- an O vacancy near the interface of SiO2 on the polar faces of Al0.25Ga0.75N, 2.6 Å into the amorphous SiO2 from interface 1, the metal face, (0001), of Al0.25Ga0.75N against SiO2, at a site bonded to 2 Si: HSE06 hybrid DFT (remark: one site in one model; this method missed its lab check) effective correlation energy U (charge +1) -0.97 eV
- Si monovacancy near the interface between SiO₂ and Si(111), 1.5 Å from interface 2 into the Si, bonded to 4 Si atoms: HSE06 hybrid DFT (remark: one site in one model; a nearby site is lower; a lower state of another sort isn't counted; includes a wider rearrangement of the stack; the carrier is trapped on other atoms nearby; this method missed its lab check) effective correlation energy U (charge -1) 0.56 eV
- V_Si near the interface of HfO₂ over SiO₂ on Si(110), 0.8 Å into the Si from interface 1, the upper (110) face of Si against SiO2, at a site bonded to 1 O + 3 Si: r2SCAN meta-GGA (remark: one site in one model; includes a wider rearrangement of the stack; the carrier is trapped on other atoms nearby; the same calculation in HSE06 missed its lab check) effective correlation energy U (charge 0) 1.60 eV, effective correlation energy U (charge -1) 0.27 eV
- missing aluminum atom near the interface of Al₀.₅Ga₀.₅N coherently grown on GaN(0001), 6.0 Å from interface 2 into the Al₀.₅Ga₀.₅N facing the N-polar (000-1) face of GaN, bonded to 4 N: HSE06 hybrid DFT (remark: one site in one model; the defect moves or rebonds away from this site; a broken-symmetry spin state; this method missed its lab check) effective correlation energy U (charge +1) -0.13 eV
- N on O's site near the interface of amorphous HfO2 on amorphous InGaZn4O7, 6.5 Å into the amorphous InGaZn4O7 from interface 2, at a site bonded to 1 Ga + 1 In + 2 Zn: r2SCAN meta-GGA (remark: one site in one model; includes a wider rearrangement of the stack; not converged with the cell's size; an unsure charge correction; the same calculation in HSE06 missed its lab check) effective correlation energy U (charge +4) -0.49 eV, effective correlation energy U (charge +3) 0.09 eV, effective correlation energy U (charge +2) 0.27 eV
- As_Ga centre near the interface of Al₂O₃-capped In₀.₅Ga₀.₅As(110), 5.0 Å deep in In₀.₅Ga₀.₅As at the lower interface 2, In₀.₅Ga₀.₅As(110)/Al₂O₃, 4 As neighbours: TASK (remark: one site in one model; the same calculation in HSE06 missed its lab check) effective correlation energy U (charge +1) 0.37 eV
- Zn on the Si site near the a-SiO₂/a-InGaZnO₄ heterointerface (interface model 2), z = 1.6 Å into a-SiO₂ (z = 0 at interface 2), bonding neighbors: 4 O: TASK (remark: one site in one model; includes a wider rearrangement of the stack; not converged with the cell's size; the same calculation in HSE06 missed its lab check) effective correlation energy U (charge -1) -0.88 eV
- H atom in an interstitial position near the boundary between orthorhombic HfO₂(100) and amorphous SiO₂, host a-SiO₂, depth from interface 2: 1.5 Å, bonded neighbors: 1 O at q = +1, 1 Hf and 1 Si at q = -1: HISS (remark: one site in one model; the H stays a proton, with its electrons on the stack's own atoms; its depth differs with its charge; the same calculation in HSE06 missed its lab check) effective correlation energy U (charge 0) -3.65 eV
- V_Si near the interface of Hf₀.₅Zr₀.₅O₂ over SiO₂ on Si(001), Si side of interface 1 (upper Si(001) face adjoining SiO₂), depth 1.7 Å, site with 4 Si neighbors: HISS (remark: one site in one model; a nearby site is lower; a lower state of another sort isn't counted; includes a wider rearrangement of the stack; not converged with the cell's size; the same calculation in HSE06 missed its lab check) effective correlation energy U (charge -1) 0.00 eV
- interstitial O near the Al₂O₃/Al₀.₂₅Ga₀.₇₅N(0001) interface, 5.9 Å into the Al0.25Ga0.75N from interface 1, the Ga face, (0001), of Al0.25Ga0.75N against Al2O3, bonded to 1 Al + 3 Ga at charge +2, bonded to 1 Al + 2 Ga at charge -2: TASK (remark: one site in one model; its depth differs with its charge; the same calculation in HSE06 missed its lab check) effective correlation energy U (charge -1) -1.03 eV
- H_i in the interface region of HfO₂ on In-terminated InAs(001), 1.3 Å into the InAs from interface 1, the upper cation-terminated (001) face of InAs against HfO2, bonded to 1 O at charge +1, bonded to 1 O at charge -1: r2SCAN meta-GGA (remark: one site in one model; the H stays a proton, with its electrons on the stack's own atoms; its depth differs with its charge; the same calculation in HSE06 missed its lab check) effective correlation energy U (charge 0) -2.92 eV
- near-interface V_C at SiO₂/4H-SiC(1-100), 4H-SiC side of interface 1, 0.2 Å deep, O_1Si_3 site: TASK (remark: one site in one model; the defect moves or rebonds away from this site; its rebonding leaves an atom further out short of a bond; the same calculation in HSE06 missed its lab check) effective correlation energy U (charge +1) 1.97 eV, effective correlation energy U (charge 0) 2.55 eV
- H interstitial near the interface between HfO₂/SiO₂ and Si₀.₇₅Ge₀.₂₅(001) strained to Si, 0.0 Å into the Si0.75Ge0.25 from interface 1, the upper (001) face of Si0.75Ge0.25 against SiO2, bonded to 1 Ge + 1 Si at charge +1, bonded to 1 Si at charge -1: HISS (remark: one site in one model; the same calculation in HSE06 missed its lab check) effective correlation energy U (charge 0) 0.41 eV
- interstitial H near the HfO₂/GaAs(110) interface, 6.2 Å into the GaAs from interface 2, the lower (110) face of GaAs against HfO2, bonded to 1 As + 1 Ga at charge +1, bonded to 1 Ga at charge -1: HISS (remark: one site in one model; its depth differs with its charge; the same calculation in HSE06 missed its lab check) effective correlation energy U (charge 0) -0.91 eV
- V_O near the Al₂O₃/GaAs(001) interface (As-terminated GaAs), 4.0 Å from the upper As-terminated (001) face of GaAs, interface 1, into amorphous Al₂O₃, 3 Al bonded: r2SCAN meta-GGA (remark: one site in one model; not converged with the cell's size; a lower structure may be missing; the same calculation in HSE06 missed its lab check) effective correlation energy U (charge +1) -0.77 eV
- vacant O site near the interface of orthorhombic-phase Hf₀.₅Zr₀.₅O₂(100) on amorphous Al₂O₃, 0.8 Å into the orthorhombic Hf0.5Zr0.5O2 from interface 1, at a site bonded to 1 Al + 1 Hf + 1 Zr: HISS (remark: one site in one model; the same calculation in HSE06 missed its lab check) effective correlation energy U (charge +1) 0.16 eV
- Si monovacancy near the interface between Si₂N₂O and Si(001), 9.0 Å from interface 2 into the Si, bonded to 4 Si atoms: r2SCAN meta-GGA (remark: one site in one model; a nearby site is lower; a lower state of another sort isn't counted; the defect moves or rebonds away from this site; a broken-symmetry spin state; the same calculation in HSE06 missed its lab check) effective correlation energy U (charge 0) 0.44 eV
- H_i near the Si₃N₄/GaN interfaces (polar faces of GaN), 2.7 Å into amorphous Si₃N₄ from interface 1, Ga face (0001) of GaN against Si₃N₄, bonded to 1 N at charge +2 and to 1 Si at charge -1: HSE06 hybrid DFT (remark: one site in one model; the defect moves or rebonds away from this site; the H stays a proton, with its electrons on the stack's own atoms; its depth differs with its charge; this method missed its lab check) effective correlation energy U (charge 0) -0.68 eV
- W_Ga defect near the interface between amorphous HfO₂ and the amorphous InGa₃Zn₂O₈ beneath it, z = 0.9 Å into a-InGa₃Zn₂O₈ (z = 0 at interface 2), bonding neighbors: 4 O: TASK (remark: one site in one model; includes a wider rearrangement of the stack; not converged with the cell's size) effective correlation energy U (charge +2) 0.95 eV
- interstitial Cu near the interface of amorphous Al2O3 on amorphous InGaZn4O7, 1.8 Å into the amorphous Al2O3 from interface 1, bonded to 4 O at charge +3, bonded to 4 O at charge +1: HISS (remark: one site in one model; not converged with the cell's size; the same calculation in HSE06 missed its lab check) effective correlation energy U (charge +2) 2.17 eV
- missing arsenic atom near the interface of Al₀.₂₅Ga₀.₇₅As coherently grown on GaAs(001), in the Al₀.₂₅Ga₀.₇₅As, 5.0 Å away from interface 1, site bonded to 1 aluminum and 3 gallium atoms: HSE06 hybrid DFT (remark: one site in one model; this method missed its lab check) effective correlation energy U (charge +2) -0.37 eV